Crystal & Case & Theory & Remark & Electron affinity χ [eV] \\
\hline
Bi1 S6 Sb3 & isolated sheet & HSE06 & doubtful: the cells may differ in a second way, such as a distortion that only some of them made, so their differences needn't come from the stated change & 3.67 \\
GaS & sheet & r2SCAN & - & 3.64 \\